First-principles data

Crystal & Space group & Theory & G-modulus [GPa] & Young modulus [GPa] \\
\hline
PbCdZn4BeIn8Se20 & P1 & r2SCAN+rVV10 & 20 & 51 \\